Computed values

Calculations on Al$_2$In$_2$NP$_3$ (space group Cm, monoclinic) with DFT-PBEsol yield a highest Γ-point phonon frequency of the simulation cell of 479.1 1/cm and a ΔH$_{mix}$ relative to In$_4$NP$_3$ (Cm) and Al$_4$NP$_3$ (Cm) of 46.42 meV/atom.